{"formula": "YCoF6", "sg": "R-3", "xc": "PBEsol+SOC", "maximum atom-resolved spin moment [μB]": 3.114, "maximum on-site orbital magnetic moment (absolute value) [μB]": 0.272}
{"formula": "SrCu3Ge4O12", "sg": "Im-3", "case": "on the lattice of SrCu3Sn4O12", "xc": "vdW-DF2", "maximum atom-resolved spin moment [μB]": 0.537}
{"formula": "Zn2MnWO6", "sg": "P21/c", "xc": "PBEsol+U", "maximum atom-resolved spin moment [μB]": 4.504}
{"formula": "Sr8RuRhO12", "sg": "R-3", "xc": "DFT (PBEsol)", "maximum atom-resolved spin moment [μB]": 1.749}